Computed values

monoclinic La6S5 (space group C2/m) by r2SCAN+rVV10 => electron occupation of the 5d subshell per lanthanum atom 2.1, electron occupation of the 4f subshell per lanthanum atom 0.2, occupied La 4f band centre relative to EF -2.49 eV, electron occupation of the 3p subshell per sulfur atom 4.4, occupied S 3p band centre relative to EF -4.63 eV